Computed values

Si3≡Si• dangling bond near the HfSiO4/Si(001) interface, 0.6 Å into the Si from interface 1, the upper (001) face of Si against HfSiO4, total charge 0, reaction: Si• + H2S → Si-SH + H by r²SCAN+rVV10 (remark: one path at one site in one model; a route with other bond changes is lower; the released atom ends up bonded, not free; an end point may not be fully relaxed; more than one step, with one saddle converged; not checked against measurements) => E_TS − E(DB⁰) − E(H2S, gas) 0.59 eV